First-principles data

When the reaction Ru(PhEt)(chd)* → Ru(cyclo[CH2CHCHCHCHCH])(PhEt)* + H* on Ru(0001) precovered with 1.3 PhEt per nm² (1.59 nm² cell, PhEt: ethylbenzene, chd: 1,3-cyclohexadiene) is calculated with RPBE//rev-vdW-DF2 (remark: the reactant is unbound in this method, so this means little), the activation energy from the adsorbed reactant is 0.55 eV. When the reaction SiBr2CH3* → CH3* + SiBr2* on Si-terminated tetragonal WSi2(112) is calculated with optB88-vdW//rev-vdW-DF2 (remark: the same calculation in rev-vdW-DF2 missed its lab check; only an estimate, as no saddle converged), the activation energy from the adsorbed reactant is 1.13 eV.